Calculated properties

compound	case	theory	remark	slope of the formation energy with tensile biaxial strain in the (001) plane (charge 0) [meV/%]	slope of the formation energy with tensile strain under uniaxial stress along [100] (charge 0) [meV/%]
β-Ga2O3	Ca_Ga-Li_Ga complex, most stable configuration of each charge state	hybrid DFT (HSE06)	the supercell may bias an open shell's anisotropy; not checked against measurements	-293	-99